Calculated properties

Within HSE06-D3(BJ)//r2SCAN+rVV10, the reaction O-AlEt2* + O3 → O-AlEt(OOOEt)* (oxidant's insertion; following O-H* + AlEt3 → O-AlEt2* + C2H6; the grafted Al is bonded to one O and one OH of the surface) on α-cristobalite SiO2(101) with 4.9 single Si-OH groups per nm² (slab model with a 1.63 nm² lateral cell) (remark: not checked against measurements; a barrierless path may exist; a lower path may exist; a spin crossing wasn't calculated; an electron probably moves on adsorption; its electronic state is in doubt; one determinant describes ozone poorly; the surface has already gained unpaired spins) is found to have an activation barrier (from the adsorbed state) of 0.16 eV. CH3N(CH3)CH2CH2NCH2 adsorbed on Al-terminated Ni2Al3(10-11) was studied in RPBE//rev-vdW-DF2 (remark: the same calculation in rev-vdW-DF2 missed its lab check), where its adsorption energy (negative if bound) equals -1.72 eV and its formation energy (against CH4(g), NH3(g) and H2(g)) equals 5.49 eV. Within hybrid DFT (HSE06), C on O's site with added H near the interface of amorphous Al2O3 on β-Ga2O3(-201) (0.8 Å inside β-phase Ga2O3 from interface #1) (remark: one site in one model; the passivant doesn't stay bonded at the defect; this method missed its lab check) is found to have a transition level above valence band of β-Ga2O3 (+1/-1) of 2.81 eV. rutile TiO2 with 4 interstitial H and 1 Ti vacancy in 16 formula units (lowest-energy arrangement identified, zero stress, space group P1, ideal rutile cell setting with a ≤ b) was studied in DFT (PBEsol) (remark: not checked against measurements; the rutile cell can't hold a distortion that may lower it; undoped rutile TiO2 comes out much too soft; includes local shifts around the defects), where its mean polar displacement of Ti along a equals 0.039 Å, its mean polar displacement of Ti along b equals 0.012 Å and its mean polar displacement of Ti along c equals 0.037 Å. CH3CH(CH3)NCCH3(ads) → CH3CH(CH2)NCCH3(ads) + H(ads) on CoSi2(110) with mixed Co/Si termination was studied in r2SCAN+rVV10//rev-vdW-DF2 (remark: not checked against measurements), where its reaction energy (each species adsorbed separately) equals 0.10 eV. gaseous Co(NH2)(iPr-amd) (name: amido(N,N'-diisopropylacetamidinato)cobalt) was studied in G0W0@ωB97X-D3(BJ)//ωB97X-D3(BJ) (remark: not checked against measurements), where its binding energy of occupied level 37 (counted from the highest, with levels of like energy grouped) equals 15.2 eV, its binding energy of occupied level 38 (counted from the highest, with levels of like energy grouped) equals 15.3 eV, its binding energy of occupied level 39 (counted from the highest, with levels of like energy grouped) equals 16.1 eV, its binding energy of occupied level 40 (counted from the highest, with levels of like energy grouped) equals 16.7 eV, its binding energy of occupied level 41 (counted from the highest, with levels of like energy grouped) equals 17.3 eV and its binding energy of occupied level 42 (counted from the highest, with levels of like energy grouped) equals 18.7 eV. a rutile cell of 16 TiO2 formula units in which 1 Sc and 1 Sb occupy Ti sites (minimum-energy configuration among those tried, full stress relaxation, space group 42, ideal-rutile a ≤ b, no domain walls, at 0 K, fixed strain) was studied in DFT (PBEsol) (remark: the same calculation in r2SCAN+rVV10 missed its lab check; a very soft mode makes the permittivity uncertain along one axis; functionals disagree over twofold along one direction; functionals disagree on whether it's polar; the cell is polar, so this may be a frozen ferroelectric's response; undoped rutile TiO2 comes out much too soft), where its mean static permittivity equals 520, its static permittivity along a equals 670, its static permittivity along b equals 670 and its static permittivity along c equals 214. Within rev-vdW-DF2, adsorbed HCOOH on Rh(211) with preadsorbed Cl at 5.6 atoms/nm² (slab area 1.07 × 10⁻¹⁴ cm² per cell) (remark: this method missed its lab check on clean surfaces) is found to have an adsorption energy (negative if bound) of -0.56 eV and a change in adsorption energy from the clean surface (positive if weaker) of 0.43 eV. Within r2SCAN on r2SCAN+rVV10 geometries, a Cl atom (bonded to Hf, and to Cu of the surface; one of 4 alike) of intact adsorbed HfCl4 on clean Cu(100) (coverage = 0.99/nm2) is found to have a Bader charge of Cl (ground state) of -0.64 e, a Bader charge of Cl (with the core hole, counting its charge) of -0.03 e and an adsorbate's gain of Bader electrons with the core hole (which overstates the charge transfer) of 0.60. Within DFT (r2SCAN), an In atom (bonded to 5 O; 3.75 Å from the defect) at an O vacancy (charge 0; the missing O was bonded to 2 In and 1 Ga; nearest metals Zn at 1.5 Å, Ga at 1.8 Å, In at 2.2 Å, In at 2.4 Å and In at 3.7 Å) in amorphous In-Ga-Zn oxide (In:Ga:Zn = 1:2:1) (remark: not checked against measurements; a learned potential made the glass; with the core hole its sign may differ) is found to have an initial-state In 1s binding-energy shift (relative to its element's mean in the defect-free film) of 0.09 eV and an initial-state In 1s binding-energy shift (relative to the same atom without the defect) of 0.25 eV. The ligand transfer F* + SiH4 → H* + SiH3F, which hands H to a top Ga atom (originally bonded to 3 F and 2 O) on fluorinated β-Ga2O3(010) with 11.6 F/nm² (periodic surface cell, 1.37 nm² in area) was studied in RPBE//r2SCAN+rVV10 (remark: not checked against measurements; the surface is metastable, as it has a lower form), where its adsorption energy before reaction (negative if bound) equals -0.02 eV, its reaction energy (from the separated reactants to the separated products) equals -0.44 eV, its reaction energy (from the separated reactants to the adsorbed products, before desorption) equals -0.49 eV and its desorption energy of the gaseous product equals 0.04 eV. Within LAK on r2SCAN geometries, bulk SiGe (F-43m) in which 3.12% of the germanium sites are occupied by oxygen (impurity density 7.3×10²⁰ cm⁻³) (ordered alloy, periodic array of neutral dopants, at the undoped r2SCAN lattice, site symmetry mm2, no spin-orbit coupling) (remark: not checked against measurements) is found to have a band velocity relative to the undoped band's (corrected for the array's band folding, conduction band, at the level that one electron per dopant would reach) of 0.93, a spectral weight kept by the unfolded band (conduction band, at the level that one electron per dopant would reach) of 68 %, a share of the band on O (conduction band, at the level that one electron per dopant would reach) of 1.9 % and a share of the band on the replaced atom before doping (conduction band, at the level that one electron per dopant would reach) of 1.7 %. Within DFT (r2SCAN), cobalt interstitial migration in cubic BN (path: the lowest for long-range travel, charge +1) (remark: a rival form or path lies close; not checked against measurements) is found to have a migration barrier at a hydrostatic volume change of -1.5% of 1.564 eV, a migration barrier at a hydrostatic volume change of +1.5% of 1.435 eV, a migration barrier at +2% biaxial strain in the (001) plane in the most favourable orientation of 1.334 eV, a migration barrier at -1% strain under uniaxial stress along [110] in the most favourable orientation of 1.407 eV and a migration barrier at +1% strain under uniaxial stress along [110] in the most favourable orientation of 1.411 eV. An O atom (bonded to 2 Ga and 1 Zn; 2.84 Å from the defect) at interstitial H (charge -1; as H on metal; nearest metals Zn at 1.7 Å, Zn at 1.8 Å, Ga at 3.0 Å, Ga at 3.1 Å and Ga at 3.1 Å) in amorphous Ga-Zn oxide (Ga:Zn = 1:1) was studied in DFT (r2SCAN) (remark: not checked against measurements; a learned potential made the glass; usually not the lowest form at this charge; without the cell's charged background, about 0.2 eV higher per unit of positive charge; with the core hole its sign may differ), where its initial-state O 1s binding-energy shift (relative to its element's mean in the defect-free film) equals -0.18 eV and its initial-state O 1s binding-energy shift (relative to the same atom without the defect) equals -0.29 eV. the transition state of the gas-phase protolysis In(CH3)2(NH2) + NH3 → In(CH3)(NH2)2 + CH4 (singlet path) was studied in ωB97X-D3(BJ), where its H-C distance (forming bond) equals 1.44 Å and its H-C Mayer bond order (forming bond) equals 0.48. Within RPBE//rev-vdW-DF2, SiHOCH(CH3)2 on Si/Ti-terminated Ti5Si3(0001) (remark: the same calculation in rev-vdW-DF2 missed its lab check; the program warned about an electronic state) is found to have a formation energy (against CH4(g), H2O(g), SiH4(g) and H2(g)) of 1.10 eV.